Stillinger-Weber (force field) run on Hg2S3SeZn2 (P3m1) finished: lowest optical phonon at the zone centre (negative if imaginary) = 23.48 cm⁻¹
r²SCAN run on Ag2I3 (R-3c), under 1.5 GPa pressure finished: density of states within about 0.2 eV of the Fermi level = 1.010 states/eV per atom
PBEsol run on Ga2MnNb (P2_1), with the lattice vectors of MnNbSi2 finished: magnetic moment = 0.36 μB/atom
MACE-MPA-0 (machine-learned potential) run on FeIrNi2 (Pmm2), [010] axis strained uniaxially by +1.5% finished: energy relative to the unstrained cell = 1.844 meV/atom, uniaxial stress, positive in tension = 3.248 GPa
MACE-MPA-0 (machine-learned potential) run on AlCNb2 MAX phase (P6_3/mmc), under biaxial strain of -1% in the (11-20) plane finished: energy relative to the unstrained cell = 2.540 meV/atom, mean in-plane stress, positive in tension = -2.753 GPa
PBE run on CdMgO4Zn2 (Pm), under biaxial strain of -1.6% in the (001) plane finished: hole mass (harmonic mean over directions) = 0.524 m_e, energy relative to the unstrained cell = 3.260 meV/atom, mean in-plane stress, positive in tension = -2.368 GPa
WC run on C3Ge2Si5 (P3m1) finished: density of states within about 0.2 eV of the Fermi level = 0.209 states/eV per atom
LDA run on BaCd2S3 (Cmmm), under 4 GPa pressure finished: density of states within about 0.2 eV of the Fermi level = 0.153 states/eV per atom
PET-MAD-S 1.6 (machine-learned potential) run on InN4Sc3 (I4/mmm), (001) in-plane biaxial strain of +2%, no out-of-plane cell relaxation finished: energy relative to the unstrained cell = 12.24 meV/atom, mean in-plane stress, positive in tension = 8.028 GPa
r2SCAN+D3(BJ) run on Cu9EuMg2 (P6_3/mmc) (remark: doubtful) finished: density of states within about 0.4 eV of the Fermi level = 0.609 states/eV per atom, spin polarisation near the Fermi level = 41.29 %
LDA run on MnZn3 (Pm-3m) (remark: not the ground state) finished: magnetic moment = 0.53 μB/atom
LDA run on CuAu-type GaInP2 finished: lowest optical phonon at the zone centre (negative if imaginary) = 77.51 cm⁻¹